We ran rMGGAC on PbGeAs₂ in P4̄m2 and found that its D(E) averaged from about 0.2 eV below to about 0.2 eV above E_F is 0.350 states/eV per atom and its mean Fermi velocity ⟨v_F⟩ is 5.751 10⁵ m/s.

We ran LDA on Nb₂Rh₂In in I4/mmm and found that its D(E) averaged from about 0.2 eV below to about 0.2 eV above E_F is 0.937 states/eV per atom.

When Cd₇Cu in Fmmm (in the unit cell of Ag₇Cu) is calculated with HSE12s, the D(E) averaged from about 0.2 eV below to about 0.2 eV above E_F is 0.276 states/eV per atom.

We ran HSE on Sn₂Te₃ in R3̄m and found that its D(E) averaged from about 0.2 eV below to about 0.2 eV above E_F is 0.307 states/eV per atom.

When PtPd₃P in C2/m (+2% (001) biaxial strain) is calculated with mBEEF, the D(E) averaged from about 0.2 eV below to about 0.2 eV above E_F is 0.413 states/eV per atom, the E_strained − E_unstrained is 12.50 meV atom⁻¹ and the average in-plane normal stress (+ tensile, − compressive) is 6.254 GPa.

We ran LAK on Mg₃TiRh₄ in P4/mmm (uniaxial [001] strain of +3.6%, laterally clamped) and found that its D(E) averaged from about 0.2 eV below to about 0.2 eV above E_F is 0.356 states/eV per atom.

We ran HSE on La₄Zn₂Mg in R3̄m and found that its D(E) averaged from about 0.2 eV below to about 0.2 eV above E_F is 0.898 states/eV per atom.

We ran HSE12s on Ru₂Co₃Pd₂ in C2/m and found that its D(E) averaged from about 0.2 eV below to about 0.2 eV above E_F is 0.356 states/eV per atom, its degree of spin polarisation around E_F is -36.34 % and its maximum atom-resolved spin moment is 2.615 Bohr magnetons.

When TaRh₃Co₃Al in Amm2 (applied [001]–[010] shear of +1.5%) is calculated with GGA-PBEsol, the D(E) averaged from about 0.2 eV below to about 0.2 eV above E_F is 0.945 states/eV per atom, the E_strained − E_unstrained is 1.031 meV atom⁻¹ and the shear stress τ is 1.734 GPa.

We ran OFR2 on Ti₃Sn in Pm3̄m and found that its D(E) averaged from about 0.2 eV below to about 0.2 eV above E_F is 1.323 states/eV per atom and its mean Fermi velocity ⟨v_F⟩ is 1.986 10⁵ m/s.

When Zr3GeAs in Cmcm is calculated with GGA-PBEsol, the D(E) averaged from about 0.2 eV below to about 0.2 eV above E_F is 0.759 states/eV per atom, the Hill shear modulus is 37.43 GPa, the Young's modulus (Voigt–Reuss–Hill average) is 101.8 GPa, the ν (Hill average) is 0.359, the longitudinal sound velocity v_l (polycrystalline) is 4.997 km/s and the polycrystalline shear wave velocity is 2.343 km/s.

We ran LDA on WV₂CrN₄ in Cmmm and found that its D(E) averaged from about 0.2 eV below to about 0.2 eV above E_F is 0.875 states/eV per atom, its degree of spin polarisation around E_F is 5.75 % and its maximum atom-resolved spin moment is 2.121 Bohr magnetons.

We ran BLYP on cobalt mononitride in F4̄3m (-2% (110) biaxial strain) and found that its D(E) averaged from about 0.2 eV below to about 0.2 eV above E_F is 0.764 states/eV per atom, its mean Fermi velocity ⟨v_F⟩ is 4.697 10⁵ m/s, its E_strained − E_unstrained is 6.288 meV atom⁻¹ and its average in-plane normal stress (+ tensile, − compressive) is -5.113 GPa.

We ran rev-vdW-DF2 on GeMoSe₃Te in Pm (in the unit cell of SnMoSe₃Te) and found that its D(E) averaged from about 0.2 eV below to about 0.2 eV above E_F is 0.492 states/eV per atom.

When CrPt5 in P4/mmm is calculated with WC, the D(E) averaged from about 0.2 eV below to about 0.2 eV above E_F is 1.245 states/eV per atom, the degree of spin polarisation around E_F is 5.17 %, the maximum atom-resolved spin moment is 0.491 Bohr magnetons, the MCA energy (positive for easy-axis anisotropy) is 0.010 meV atom⁻¹, the uniaxial magnetocrystalline anisotropy constant K_u (positive for easy axis) is 0.108 MJ/m³ and the orbital moment of the most magnetic element is 0.017 Bohr magnetons.

We ran vdW-DF-C09 on NiCoSi in P4/nmm (in the unit cell of RuCoSi) and found that its D(E) averaged from about 0.2 eV below to about 0.2 eV above E_F is 1.117 states/eV per atom, its degree of spin polarisation around E_F is -6.21 % and its maximum atom-resolved spin moment is 0.066 Bohr magnetons.

We ran optPBE-vdW on Nb3V5Pd in Imm2 and found that its D(E) averaged from about 0.2 eV below to about 0.2 eV above E_F is 1.048 states/eV per atom.

When Mn₃Fe₄Co in P2/m is calculated with GGA-PBEsol, the D(E) averaged from about 0.2 eV below to about 0.2 eV above E_F is 1.408 states/eV per atom, the degree of spin polarisation around E_F is 33.43 % and the maximum atom-resolved spin moment is 2.199 Bohr magnetons.

We ran optB86b-vdW on a sheet of WPtSe2Te2 and found that its D(E) averaged from about 0.2 eV below to about 0.2 eV above E_F is 0.462 states/eV per atom.

When RuPtCuAl in F4̄3m is calculated with AM05 (remark: doubtful: the average over energy may be far from the value at the Fermi level itself, and can even change the other way), the D(E) averaged from about 0.2 eV below to about 0.2 eV above E_F is 1.299 states/eV per atom.

When CuAl2-type dichromium boride (under 3 GPa) is calculated with LDA (VWN), the D(E) averaged from about 0.2 eV below to about 0.2 eV above E_F is 0.887 states/eV per atom.

We ran GGA-PBEsol on La₂Ir₃RhGe₄ in P4̄m2 (under 10 GPa) (remark: doubtful: the k-mesh, or the interpolation on it, may be too coarse) and found that its D(E) averaged from about 0.2 eV below to about 0.2 eV above E_F is 0.552 states/eV per atom.

When Pt₄MgGa₅ in Cm (ε_[001] = +2%, uniaxial) is calculated with GGA-PBEsol, the D(E) averaged from about 0.2 eV below to about 0.2 eV above E_F is 0.263 states/eV per atom, the E_strained − E_unstrained is 2.455 meV atom⁻¹ and the uniaxial stress (tension positive) is 2.386 GPa.

When Sn₂ZrSe₄Te₂ in P3̄m1 is calculated with HSE06+D3(BJ), the D(E) averaged from about 0.2 eV below to about 0.2 eV above E_F is 0.099 states/eV per atom.

When MoRu₂Ni in P4/mmm is calculated with r²SCAN, the D(E) averaged from about 0.2 eV below to about 0.2 eV above E_F is 0.617 states/eV per atom, the mean Fermi velocity ⟨v_F⟩ is 4.895 10⁵ m/s, the Hill shear modulus is 151.5 GPa, the Young's modulus (Voigt–Reuss–Hill average) is 388.4 GPa, the c11 is 455.3 GPa and the c12 is 186.3 GPa.

We ran GGA-PBEsol on Hf₄Zr₂FeAs₂ in Amm2 (ε_[010] = -2%, uniaxial) and found that its D(E) averaged from about 0.2 eV below to about 0.2 eV above E_F is 0.908 states/eV per atom, its E_strained − E_unstrained is 4.199 meV atom⁻¹ and its uniaxial stress (tension positive) is -3.374 GPa.

We ran HSE on B11 TiCu and found that its D(E) averaged from about 0.2 eV below to about 0.2 eV above E_F is 0.439 states/eV per atom and its mean Fermi velocity ⟨v_F⟩ is 4.790 10⁵ m/s.

We ran HSE on Ba₂CuO₂F₂ in I4/mmm (under 4 GPa) and found that its D(E) averaged from about 0.2 eV below to about 0.2 eV above E_F is 0.078 states/eV per atom.

When Fe₄CoGa₅ in P4/mmm (-1% (001) biaxial strain) is calculated with GGA-PBEsol, the D(E) averaged from about 0.2 eV below to about 0.2 eV above E_F is 0.974 states/eV per atom, the degree of spin polarisation around E_F is -67.67 %, the maximum atom-resolved spin moment is 0.717 Bohr magnetons, the E_strained − E_unstrained is 2.015 meV atom⁻¹ and the average in-plane normal stress (+ tensile, − compressive) is -2.472 GPa.

When Hf₅Hg₄Al in P4/mmm (in the unit cell of Hf₅Zn₄Al) is calculated with r²SCAN, the D(E) averaged from about 0.2 eV below to about 0.2 eV above E_F is 0.447 states/eV per atom.

When TiTaMo₂O₆ in R3 is calculated with r2SCAN-L (remark: doubtful: a missing or small moment may come from starting with too little spin, or none), the D(E) averaged from about 0.2 eV below to about 0.2 eV above E_F is 0.749 states/eV per atom.

We ran LAK on Y3AgPd2Si2Ge in Amm2 (+1% uniaxial strain along [100]) and found that its D(E) averaged from about 0.2 eV below to about 0.2 eV above E_F is 0.531 states/eV per atom.